{"formula": "CaLaCuTe3", "sg": "P21/m", "case": "(010) surface, 8.6 Å film", "xc": "r²SCAN+rVV10", "electron affinity [eV]": 3.21}
{"formula": "SrCaPt₈B₂", "sg": "P6/mmm", "xc": "r²SCAN", "unit cell dimension a [Å]": 5.507, "c-axis lattice parameter [Å]": 7.517}
{"formula": "Ti₁₃Si₃", "sg": "Pmm2", "case": "Ge atom occupying a Si lattice site (site 3 of 3), 1 in 6", "xc": "r²SCAN", "unit cell dimension a [Å]": 4.542, "unit cell dimension b [Å]": 5.813, "c-axis lattice parameter [Å]": 9.679, "average distance from the dopant site to its 12 nearest neighbors [Å]": 2.834, "relative change in volume per atom [%]": 0.405}
{"formula": "Mg4Ir2GeSi", "sg": "P-6m2", "xc": "PET-OMat-S (machine-learned potential)", "elastic modulus C44 [GPa]": 65.36, "Voigt-Reuss-Hill Poisson ratio ν_VRH": 0.247, "longitudinal wave velocity of the polycrystalline aggregate [km s⁻¹]": 5.164, "transverse wave speed c_T in a polycrystalline solid [km s⁻¹]": 2.994, "Θ_D (elastic) [K]": 382.4}
{"formula": "orthorhombic lanthanum tantalate", "case": "Te atom occupying a Ta lattice site, 12.5% Te", "xc": "HSE06", "unit cell dimension a [Å]": 3.907, "unit cell dimension b [Å]": 15.12, "c-axis lattice parameter [Å]": 5.597, "average distance from the dopant site to its 6 nearest neighbors [Å]": 2.048, "relative change in volume per atom [%]": 0.579}
{"formula": "(1 0 0)-oriented CaPtAl surface", "sg": "P4/nmm", "case": "10.5 Å film", "xc": "MACE-MPA-0 (machine-learned potential)", "specific surface energy [J m-2]": 0.95}
{"formula": "W₂ReS₄Se₂", "sg": "Cm", "case": "2D sheet, 2 layers", "xc": "SG4", "remark": "doubtful", "E_vac − E_F [eV]": 3.94}
{"formula": "La₅As₂P₂Sb", "sg": "C2/m", "xc": "GGA-PBEsol", "V/N [Å^3/atom]": 28.7}
{"formula": "rock-salt SrO", "sg": "Fm-3m", "case": "Rh substituting for Sr, 1 in 27", "experiment": "undoped SrO (Fm-3m): band gap = 5.8 eV", "xc": "B3PW91", "remark": "doubtful", "calculated widest band gap in the vicinity of the Fermi level [eV]": 1.777}
{"formula": "(101̄1)-oriented Li₂SrAg₂P₂ surface", "sg": "R3̄m", "case": "7.4 Å film", "xc": "HSE06", "ionization potential (IP) [eV]": 3.61}
{"formula": "NiAu2Zn3", "sg": "P4/mmm", "xc": "GGA-PBEsol", "lowest zone-center optical phonon frequency (negative if imaginary) [1/cm]": 55.13}
{"formula": "γ-nickel", "case": "substitutional W atom, 6.25% W", "xc": "GGA-PBEsol", "remark": "doubtful", "total spin moment per cell [Bohr magnetons]": 4.56}
{"formula": "TaWS₂Se₂", "sg": "P3m1", "case": "neutral S-on-W antisite defect, 24-atom cell, from the pure elements", "xc": "LDA", "energy of formation [eV]": 5.10}
{"formula": "La₃Pt₄Ga₄", "sg": "C2/m", "xc": "optB88-vdW", "density of electronic states g(E) within roughly 0.4 eV on either side of the Fermi level [states/eV per atom]": 0.505}
{"formula": "Sr₂PtPd₃", "sg": "R3̄m", "case": "neutral Pd vacancy, 24-atom cell", "xc": "r²SCAN", "mean radial displacement of the defect's first coordination shell (positive outward) [Å]": 0.011, "maximum host-atom displacement [Å]": 0.043}
{"formula": "(1 0 0)-oriented Sc₃SiSe surface", "sg": "P2₁/m", "case": "14.9 Å film", "xc": "HSE12", "E_vac − E_F [eV]": 2.92}
{"formula": "Mg5Rh4Pd", "sg": "P4/mmm", "case": "(110) surface, 6.6 Å film", "xc": "GGA-PBEsol", "specific surface energy [J m-2]": 1.71}
{"formula": "Al₂C", "sg": "P3̄m1", "case": "Sn atom occupying an Al lattice site, 1 in 18", "xc": "GGA-PBEsol", "density of electronic states g(E) within roughly 0.4 eV on either side of the Fermi level [states/eV per atom]": 0.148}
{"formula": "HfTeH₂", "sg": "R3m", "xc": "r²SCAN", "V/N [Å^3/atom]": 13.8}
{"formula": "La2Pd2Ge", "case": "(100) film, about 11 Å thick (on the ordered crystal's own axes)", "xc": "HSE06", "density of electronic states g(E) within roughly 0.2 eV on either side of the Fermi level [states/eV per atom]": 0.382}
{"formula": "(112̄0)-oriented CdAlAsSe surface", "sg": "R3m", "case": "8.2 Å film", "xc": "PBEsol+D3(BJ)", "remark": "doubtful: it includes the strain energy of another functional's geometry", "specific surface energy [J m-2]": 0.75}
{"formula": "(1 0 0)-oriented rubidium calcium chloride surface", "sg": "P4/mbm", "case": "7.4 Å film", "xc": "WC", "electron affinity [eV]": 1.32}
{"formula": "Y₅Ge₃", "sg": "P6₃/mcm", "case": "Cr atom occupying a Ge lattice site, 1 in 12", "xc": "GGA-PBEsol", "substitution energy E_sub [eV]": 4.14}
{"formula": "HoSI", "sg": "Pmmn", "xc": "optPBE-vdW", "largest local spin magnetic moment μ_spin [Bohr magnetons]": 3.735}
{"formula": "(1 0 1)-oriented Fe₆Co₂N surface", "sg": "I4/mmm", "case": "12.3 Å film", "xc": "PBEsol+DMFT", "largest long-lived d-shell local moment in the paramagnetic state [Bohr magnetons]": 2.520, "largest equal-time local magnetic moment of any d shell [Bohr magnetons]": 2.763}
{"formula": "InGa6As7", "sg": "Cm", "case": "neutral Ga vacancy (site 5 of 6), 42-atom cell, from the pure elements", "xc": "r²SCAN", "remark": "doubtful", "energy of formation [eV]": 3.70}
{"formula": "Mg₃ZnO₄", "sg": "Cm", "xc": "HSE06", "enthalpy of formation [eV atom⁻¹]": -2.42}
{"formula": "(112̄0)-oriented LaZnPS surface", "sg": "R3̄m", "case": "6.5 Å film", "xc": "MACE-MPA-0 (machine-learned potential)", "specific surface energy [J m-2]": 0.59}
{"formula": "(112̄0)-oriented LaMnSbO₆ surface", "sg": "P312", "case": "7.7 Å film", "xc": "vdW-DF-cx", "largest local spin magnetic moment μ_spin [Bohr magnetons]": 2.577}
{"formula": "Fe₂CoGe", "sg": "F4̄3m", "xc": "GGA-PBEsol", "density of electronic states g(E) within roughly 0.4 eV on either side of the Fermi level [states/eV per atom]": 0.637, "spin polarisation near the Fermi level [%]": -0.40, "G_Hill [GPa]": 87.48, "Young's modulus (Voigt–Reuss–Hill average) [GPa]": 232.4, "elastic modulus C11 [GPa]": 285.0, "elastic modulus C12 [GPa]": 196.7}
{"formula": "IrCo₂Pt", "sg": "P4/nmm", "xc": "PBEsol+SOC", "net magnetic moment μ [μ_B/atom]": 0.83}
{"formula": "Ce₂Pd₂In", "sg": "P4/mbm", "xc": "r²SCAN", "density of electronic states g(E) within roughly 0.2 eV on either side of the Fermi level [states/eV per atom]": 1.431, "largest local spin magnetic moment μ_spin [Bohr magnetons]": 0.760}